First-principles data

C24H16Cl4Cu2FeN8 (P-1) by r2SCAN+rVV10 -> conduction-band effective mass at 22° from [1−1−1] 2.9 m0, conduction-band effective mass at 18° from [110] 8.9 m0, conduction-band effective mass at 19° from [1−11] 12 m0
BaY2F8 (P4/mmm) by r2SCAN meta-GGA -> ΔEf -4.33 eV atom⁻¹